DFT results

| compound | space group | functional | volume [Å³/atom] |
|---|---|---|---|
| La2NiGaSb4 | P-4m2 | PET-OMat-S (machine-learned potential) | 25.5 |